Calculated properties

Calculations on a neutral Ag interstitial in Ag5Cu2 (C2/m) (35-atom cell) with r2SCAN meta-GGA (remark: doubtful: a label or description may not fit the structure that was computed) yield a maximum displacement of a host atom from its unrelaxed position of 3.001 angstrom.

With r2SCAN meta-GGA, we obtain for the neutral C interstitial (C<sub>i</sub>) in NiYP (P6<sub>3</sub>/mmc) (36-atom cell) a maximum displacement of a host atom from its unrelaxed position of 0.143 angstrom.